Simulation summary

beta-Si3N4 in P63/m, vacancy of Si next to interstitial H, net spin 1 μB at charge 0 and 0 μB at charge -1 by HISS (remark: such values missed their lab check) → Franck–Condon relaxation energy in charge state 0 after a vertical transition from charge state -1 0.95 eV, S<sub>HR</sub> in charge state 0, from the geometry of charge state -1 12, effective phonon energy ħΩ in charge state 0, along the 0/-1 configuration coordinate 75 meV, Franck–Condon relaxation energy in charge state -1 after a vertical transition from charge state 0 1.01 eV, S<sub>HR</sub> in charge state -1, from the geometry of charge state 0 11, effective phonon energy ħΩ in charge state -1, along the 0/-1 configuration coordinate 82 meV
Mg substituting for Ir at the Σ3 (111)[1-10] symmetric tilt grain boundary in IrAl with the CsCl structure, one segregated atom for every 0.62 nm² of boundary by r2SCAN (remark: not checked against measurements; the fracture surfaces are metastable) → Rice-Wang strengthening energy per solute atom (positive = strengthening, negative = embrittling), solute in its most stable site on either fracture surface -1.92 eV, change in the Griffith work of interfacial separation due to the solute (most stable site on either fracture surface) -0.50 J m⁻², fracture-surface segregation energy, lowest over the sites of both surfaces, relative to substitutional solute in bulk IrAl (negative = attractive) -2.78 eV
CH<sub>3</sub>O adlayer on Al-terminated tetragonal D0₂₃ ZrAl<sub>3</sub>(110), supercell area of 1.47 nm² by rev-vdW-DF2 (remark: the surface itself rearranges; may be far too high, as forms that rebuild the surface were set aside) → φ (coverage 11.6 nm⁻²) 2.63 eV, adsorbate Bader charge, averaged over the adlayer, at 11.6 adsorbates/nm² -0.91 e, φ (coverage 12.9 nm⁻²) 2.41 eV, adsorbate Bader charge, averaged over the adlayer, at 12.9 adsorbates/nm² -0.91 e
Al7BN8 in Cm, interstitial Fe, an ordered alloy by r2SCAN (remark: a lower state may be missing) → number of singly occupied orbitals in the +3 charge state 1, number of singly occupied orbitals in the +2 charge state 4, number of singly occupied orbitals in the +1 charge state 3, number of singly occupied orbitals in the 0 charge state 2, number of singly occupied orbitals in the -2 charge state 2, Fe local moment for q = +3 (PAW sphere) 0.91 μB
Pt in Fm-3m, A step (close-packed, with a square microfacet) on the (111) surface, unreconstructed, one layer high, from the vicinal (112) surface with terraces 6.4 Å wide by RPBE on rescaled PBEsol geometries (remark: the same calculation in r2SCAN+rVV10 missed its lab check) → step energy per repeat unit along the edge 287 meV, step energy per unit length 101.8 meV/Å
amorphous-phase HfOF<sub>2</sub>, reaction Hf* + 4 F* + 3 HI(g) → Hf vacancy + HfFI3(g) + 3 HF(g) at a top Hf atom (originally bonded to 6 F), 1.39 nm² supercell by r²SCAN+rVV10 (remark: this method missed its lab check on which materials etch; one site of one small amorphous model) → overall energy of reaction per atom etched 3.93 eV
ferroelectric o-phase (Pca21) Hf<sub>0.5</sub>Zr<sub>0.5</sub>O<sub>2</sub> (001) layer between two grounded W (111) contacts, sharp-interface monodomain model, 8 cation planes, ordered alloy supercell, W (bcc, Im-3m) strained to the film's in-plane cell, cubic fluorite reference for P by RPBE on r²SCAN+rVV10 geometries (remark: the same calculation in r2SCAN+rVV10 missed its lab check; the electrode is strained by up to 6.7%; includes any change in the interface's bonding) → ferroelectric modulation of the electron barrier height (polarisation away from minus towards the electrode) -0.90 eV
amorphous In-Ga-Zn oxide (In:Ga:Zn = 1:1:2), H atom (of a hydroxyl; nearest O at 1.001 and 1.67 Å; its O has Zn at 1.90 Å (which has 4 O), Zn at 2.03 Å (4 O), Zn at 2.19 Å (4 O)) at interstitial H (charge -1; as a hydroxyl; nearest metals Zn at 2.4 Å, Zn at 2.5 Å, Zn at 2.6 Å, Zn at 2.7 Å and In at 2.8 Å) by LAK on r²SCAN geometries (remark: such values missed their lab check, which had only other elements; a learned potential made the glass; it may ionize in a larger cell; metals trap two of the electrons, and in HSE06 such forms are almost never as stable as charge +1) → ²H quadrupole coupling constant C_Q 0.188 MHz, asymmetry parameter of the nuclear quadrupole interaction 0.09
Zn_5 cluster adsorbed on Ta(110), putative global minimum, unreacted with the surface by PBEsol (remark: the same calculation in r2SCAN+rVV10 missed its lab check) → energy gain per atom on clustering of isolated adatoms (positive if clustering is favourable) 0.12 eV, ΔE for detaching one adatom to infinite separation on the surface 0.19 eV, formation energy per atom with respect to bulk metal -0.33 eV, E<sub>b</sub> = (E<sub>slab</sub> + n E<sub>atom</sub> − E<sub>cluster</sub>/slab)/n 1.91 eV, reaction energy for dissociation into adsorbed fragments of 3 and 2 atoms 0.23 eV
titanium disilicide in Cmcm, #63, ruthenium impurity atoms dissolved, chemical-potential range limited by precipitation of the pure elements or by vacancies forming spontaneously, without other compounds as competing phases by optB86b-vdW on r²SCAN geometries (remark: not checked against measurements) → equilibrium E<sub>a</sub> for interstitial diffusion from the ground-state site, Ti-rich 4.94 eV, equilibrium E<sub>a</sub> for interstitial diffusion from the ground-state site, Si-rich 4.09 eV
the product complex of the gas-phase reaction CoCp2 + SiCl(OSiH3)3 → CoCpCl + Si(OSiH3)3(cyclo[CHCHCHCHCH]), doublet; second reactant: a molecular model of a chloride; surface modeled: silica by ωB97X-D3(BJ) → relative entropy at 298 K and 1 bar (vs. separated reactants) -209.6 J/(mol K), Hirshfeld charge of the first reactant fragment 0.27 e, net spin population on the first reactant fragment 0.98
CdMg<sub>3</sub>Te<sub>4</sub> in P-43m, #215, antimony replacing cadmium (Sb<sub>Cd</sub>), ordered phase of the alloy by HSE06 (remark: a charge may not be stable) → most positive stable charge state 2 e
P at the coincidence interface of Rh(111) with two sheets of graphene, one solute atom per 0.81 nm², matched at 13:16 surface cells, rotated by 13.9°, graphene strained by -1.6% and -1.6% by rev-vdW-DF2 (remark: the same calculation in r2SCAN missed its lab check; an idealized interface, with no sites tried inside the graphene) → Rice-Wang ΔW<sub>sep</sub> per solute, solute retained on the cleaved Rh surface (< 0 embrittling) -0.58 eV
scandium trialuminide in Pm-3m, #221, beryllium replacing aluminum (Be<sub>Al</sub>) by r2SCAN → Be Bader charge -0.01 e, local magnetic moment on Be 0 μB, minimum Be-Al distance 2.84 Å, minimum Be-Sc distance 2.87 Å
4H-silicon carbide, magnesium–nitrogen defect pair (Mg<sub>Si</sub>–N<sub>C</sub>), 4H polytype, charge 0, spin 1/2, on the hexagonal site of C and the quasi-cubic site of Si, about C1 symmetry, nucleus: C with 4 Si at 1.88 to 1.90 Å, 2.88 Å from the atom with the most spin, the higher in isotropic coupling's size of 2 such by r²SCAN on HSE06 geometries → spin density integrated over the atom's Voronoi cell 0.062 electrons
ZrO<sub>2</sub>(-111) (monoclinic, fluorinated surface, 18.0 F/nm²), reaction Zr* + 4 F* + 3 Sn(acac)2(g) → Zr vacancy + ZrF(acac)3(g) + 3 SnF(acac)(g) at a top Zr atom (originally bonded to 6 F; already out on the surface, 6.4 Å from its lattice site), rebuilt surface, 1.33 nm² simulation cell by HSE06-D3(BJ)//r²SCAN+rVV10 (remark: r2SCAN+rVV10 missed its lab check on which materials etch; the surface has many rebuilt forms, and lower ones may exist; the surface is metastable, as it has a lower form) → overall energy of reaction per atom etched 1.63 eV
monoclinic zirconia in P2<sub>1</sub>/c, #14, tungsten replacing zirconium (W<sub>Zr</sub>), charge +1, spin 1/2, about C1 symmetry, nucleus: O with 1 W at 2.02 Å and 2 Zr at 2.10 Å, 2.02 Å from the atom with the most spin by r²SCAN on HSE06 geometries → eQV_zz/h at the ¹⁷O nucleus -2.40 MHz, spin density integrated over the atom's Voronoi cell 0.022 electrons
bare Ru(0001) surface, band of the antisymmetric C-H stretch of CH3 bonded to Pt (6 modes per cell) at the reacting site after the step Pt(MeCp)Me3 → C9H15Pt* + H* (Pt(MeCp)Me3 dissociates at a C-H bond of the ring's methyl), 1.0 nm² surface cell by PBEsol (remark: not checked against measurements; the product may have lower forms) → infrared intensity I<sub>⊥</sub> (per cell, field perpendicular to the surface plane) 32 km/mol
bulk solid phase of AlF<sub>3</sub> in R-3c, etch reaction AlF3(s) + 2 Hacnac(g) → AlF(acnac)2(g) + 2 HF(g) (acnac = 4-iminopent-2-en-2-olate) by ωB97M-V//r²SCAN+rVV10 (remark: only r2SCAN+rVV10 has a lab check's verdict) → overall energy of reaction per atom etched 2.36 eV
amorphous In-Ga-O with In:Ga = 1:5, O atom (bonded to 1 In and 3 Ga; to 1 In and 2 Ga without the defect; 2.87 Å from the defect) at interstitial H (charge -1; as H on metal; nearest metals Ga at 1.5 Å, Ga at 2.6 Å, Ga at 2.7 Å, In at 2.8 Å and Ga at 3.1 Å) by HSE06 on r²SCAN geometries (remark: such values missed their lab check; a learned potential made the glass; usually not the lowest form at this charge; includes a lasting rearrangement of the glass) → ¹⁷O quadrupole coupling C_Q (eQV_zz/h) -2.38 MHz
alpha-alumina, lanthanum–zirconium defect pair (La<sub>Al</sub>–Zr<sub>Al</sub>), charge +1, atom: O with 3 Al at 1.85 to 2.02 Å and 1 Zr at 2.01 Å, 2.0 Å from the defect by HSE06 ΔSCF on r²SCAN geometries (remark: such values missed their lab check) → O 1s core-level binding energy shift from the defect-free crystal 0.44 eV
GaMe3 adsorbed on Ge(100)-(2×1), with one SH and one H on each dimer, and every SH on the same side of the row, coverage 0.78 per nm², reacted: split into GaC2H7S (with SH from the surface, unbound) and CH3 (on Ge), 1 Ga-C bond opened by HSE06-D3//r²SCAN+rVV10 (remark: not checked against measurements; other products may be lower) → adsorption energy of the reacted state relative to the gas-phase molecule (negative if exothermic) -1.05 eV
amorphous In2O3, O atom (bonded to 4 In at 2.16 to 2.20 Å), defect-free, quenched sample 6 by HSE06 on r²SCAN geometries (remark: such values missed their lab check; a learned potential made the glass) → ¹⁷O quadrupole coupling C_Q (eQV_zz/h) 1.17 MHz
gallium arsenide in F-43m, #216, cleavage fracture on (111) planes, cleaved between atomic layers 2.46 Å apart, one surface Ga-terminated and the other As-terminated by r2SCAN → cleavage stress σ at an opening of 1.4 Å (unrelaxed) 11.2 GPa, cleavage stress σ at an opening of 1.9 Å (unrelaxed) 5.68 GPa, cleavage stress σ at an opening of 2.6 Å (unrelaxed) 1.70 GPa, cleavage stress σ at an opening of 3.6 Å (unrelaxed) 0.23 GPa
borosilicate glass (4 B : 15 Si) with a single Rh interstitial, ensemble mean over amorphous models, lowest-energy site in each by r2SCAN (remark: not checked against measurements; the glass is a bond-switching model) → (2+/+) charge transition level above the VBM 0.52 eV, (+/0) charge transition level above the VBM 3.23 eV, (0/-) charge transition level above the VBM 4.22 eV
gaseous Ru(O2CH)2, name: bis(formato)ruthenium by G0W0@ωB97X-D3(BJ)//ωB97X-D3(BJ) (remark: not checked against measurements) → IE of occupied level 7, numbered from the top with degenerate levels merged 12.0 eV, IE of occupied level 8, numbered from the top with degenerate levels merged 12.6 eV, IE of occupied level 9, numbered from the top with degenerate levels merged 13.2 eV, IE of occupied level 10, numbered from the top with degenerate levels merged 13.5 eV, IE of occupied level 11, numbered from the top with degenerate levels merged 15.8 eV, IE of occupied level 12, numbered from the top with degenerate levels merged 16.0 eV
gas-phase oxidative-addition pathway from RhCl(CO) + Cl2 to RhCl3(CO) by ωB97M-V//ωB97X-D3(BJ) (remark: this method missed its lab check on transition metals' reaction enthalpies) → enthalpy of reaction at 298 K -184.4 kJ mol⁻¹, ΔG<sub>rxn</sub> (100 °C, 1 bar) -131.6 kJ mol⁻¹, ΔG<sub>rxn</sub> (200 °C, 1 bar) -117.2 kJ mol⁻¹, ΔG<sub>rxn</sub> (300 °C, 1 bar) -103.0 kJ mol⁻¹, ΔG<sub>rxn</sub> (400 °C, 1 bar) -88.8 kJ mol⁻¹
silicon vacancy near the interface between SiO<sub>2</sub> and Si<sub>0.75</sub>Ge<sub>0.25</sub>(110) strained to the Si lattice, 6.5 angstroms inside the Si<sub>0.75</sub>Ge<sub>0.25</sub> from interface 2, at a site with 2 Ge and 2 Si bonds by HISS (remark: one site in one model; shallow levels aren't counted) → charge state with minimum formation energy at the Si<sub>0.75</sub>Ge<sub>0.25</sub> VBM 1 e, q(E<sub>F</sub> = E<sub>CBM</sub>), Si<sub>0.75</sub>Ge<sub>0.25</sub> -1 e
bare m-HfO<sub>2</sub>(-111) surface, S atom (bonded to H and C, and to Hf of the surface; donating an H bond to O) of intact adsorbed MeSH, coverage 0.76 × 10¹⁴ cm⁻² by HSE06 ΔSCF on r²SCAN+rVV10 geometries (remark: not checked against measurements; at best metastable, as a reacted form is lower) → core-level S 2p3/2 binding-energy shift (relative to S bonded to H and C in gaseous MeSH) -0.75 eV
amorphous Zr2Al2O7, one Ar atom, at one cell's bottleneck, in a ring of 1 Al, 4 Zr and 5 O atoms, centred 1.73 Å from the nearest atom of the undisturbed glass, closest contact Ar to O 2.38 Å, at the transition state by r²SCAN+rVV10 (remark: a learned potential made the glass; bonds of the glass change; a lower path may be missing) → highest harmonic eigenfrequency of the guest with the glass immobilised 380 1/cm, guest harm. vib. freq. (2nd highest, glass fixed) 220 1/cm
the reaction Ni(cyclo[CCHCHCHCH])(NO)* → Ni(NO)* + cyclo[CCHCHCHCH]* on Al-terminated NiAl(100) by harmonic transition-state theory on r²SCAN+rVV10//rev-vdW-DF2 (remark: the same calculation in rev-vdW-DF2 missed its lab check on barriers; a lower path, on which other bonds change too, may exist) → log10 k<sub>b</sub> (s⁻¹ per site, unit coverages) at 300 °C 6.3
α-niobium dioxide, hydrogen interstitial (H<sub>i</sub>) by r2SCAN (remark: this charge state isn't settled) → Bader charge on H for defect charge state q = +1 0.60 e, Bader charge on H for defect charge state q = -1 -0.40 e